| crystal | symmetry | functional | Fröhlich effective mass for holes [m₀] | electron Fröhlich mass [m₀] |
|---|---|---|---|---|
| zincblende AlSb | - | r²SCAN | 0.43 | 0.37 |
| antiperovskite Ca3BiN | - | r²SCAN | 0.23 | 0.26 |
| Ca2Ga2SiO6(OH)2 | #121 | r²SCAN | 16 | 0.47 |
| CdGaON | #29 | r²SCAN | 1.4 | 0.15 |
| Ag2GaBS4 | #82 | r²SCAN | 0.94 | 0.22 |
| SrTiO3 | P21/m | r²SCAN | 2.8 | 5.4 |
| CaAl2As2O7 | #155 | r²SCAN | 8.8 | 1.8 |
| AgAlSi3O8 | #2 | r²SCAN | 16 | 0.54 |